Calculated properties

| formula | case | method | remark | decadic logarithm of the uptake rate ratio r(Cu(111))/r(SiOCH) at 150 °C | decadic logarithm of the uptake rate ratio r(Cu(111))/r(SiOCH) at 250 °C | decadic logarithm of the uptake rate ratio r(Cu(111))/r(SiOCH) at 350 °C |
|---|---|---|---|---|---|---|
| bare Cu(111) versus methylated amorphous SiO2 (a model of SiOCH), with 2.8 Si-CH3 and 1.4 OH per nm² | initial uptake of bis(cyclopentadienyl)ruthenium after the inhibitor acetylacetone (enol) (100 Pa; a full layer wherever it stays), precursor at 10 Pa | transition-state theory on rev-vdW-DF2//r2SCAN+rVV10 (no better than guessing on published processes) | this method missed its lab check on sticking probabilities; first steps on ideal surfaces, not a film's selectivity; one patch of a glass that a learned potential made; the slab may have a lower form; this approach missed its lab check on selectivity; uptake on Cu(111) is rough; uptake on SiOCH may be too low | 14.1 | 10.6 | 8.5 |